Calculated properties

HfO2 (space group Pca21), Mg on Hf's site, net spin 1 μB at charge -1 and 0 μB at charge -2; HISS (remark: one charge is never the lowest (negative U); from an extrapolated curve; such barriers missed their lab check, and real ones can be far lower); classical thermal barrier for hole capture from the 1D configuration-coordinate model, starting charge state -2: 0.01 eV
gallium(III) nitride, Ga-site vacancy paired with Cd at the Ga position (V_Ga–Cd_Ga), spin magnetic moments of 1 and 0 μB in charge states +1 and 0, respectively; r2SCAN (remark: the same atoms are lower as another defect; such barriers missed their lab check, and real ones can be far lower); ΔEb for electron capture, q = +1 (classical, from potential energy curves along the configuration coordinate): 0.74 eV; ΔEb for e⁻ capture (Marcus), initial charge state +1: 1.02 eV; nonradiative hole capture barrier in the Marcus approximation, charge state 0 before capture: 0.01 eV